DFT results

DFT (PBEsol) run on KCaBrI2 [P21/m], (010) surface, 9.1 Å film finished: ionization potential = 6.09 eV
HISS run on MgZnO2 [P-4m2], (100) surface, 4.9 Å film finished: ionization potential = 7.05 eV
DFT-LDA run on rhombohedral VTe2H [R3m], 2D slab, 2-layer-thick film finished: ionization potential = 5.11 eV
DFT-LDA run on rhombohedral ZnSe (zinc selenide) [R3m], (11-20) surface, d_slab = 6.0 Å finished: ionization potential = 6.19 eV [measured: ZnSe (F-43m): ionisation energy 6.7 eV (approximate)]
DFT (PBEsol) run on SrCu2Se2 [P-3m1], (11-20) surface, 10.3 Å film finished: ionization potential = 3.69 eV
HISS run on GaAl2N3 [I-4m2], (100) surface, 4.7 Å film finished: ionization potential = 6.43 eV
DFT-LDA run on monoclinic Sc4GeO8(100) slab [C2/m], d_slab = 5.0 Å finished: ionization potential = 6.55 eV
rMS-RPBEl run on trigonal RaSb2O6(11-20) slab [P-31m], d_slab = 8.0 Å finished: ionization potential = 6.74 eV
DFT (r2SCAN) run on monoclinic ScSeS(100) slab [P21], d_slab = 14.7 Å (remark: doubtful: the cells may differ in a second way, such as a distortion that only some of them made, so their differences needn't come from the stated change) finished: ionization potential = 4.72 eV
DFT (r2SCAN) run on BiSF, O_S center in a sheet, O doping level: 8.33% (remark: doubtful) finished: ionization potential = 7.28 eV
vdW-DF3-opt1 run on baryte (BaSO4), (100) surface, d_slab = 8.8 Å finished: ionization potential = 6.10 eV
DFT (r2SCAN) run on ordered W0.5Mo0.5Te2, 2D slab finished: ionization potential = 4.95 eV
DFT (PBEsol) run on orthorhombic ordered Sn0.25Si0.75(100) slab [Pmmn], H-terminated 12.1 Å slab finished: ionization potential = 4.63 eV
WC run on TlHBr2, (100)-cut slab, ~7 Å thick, indexed on the ordered crystal's axes finished: ionization potential = 6.07 eV
DFT-LDA run on rhombohedral Al2Ga3P2Sb3(11-20) slab [R3m], d_slab = 6.2 Å finished: ionization potential = 5.20 eV
HSE12s run on monoclinic K2Se5 (potassium selenide) [C2/m], (110) surface, d_slab = 12.3 Å finished: ionization potential = 3.96 eV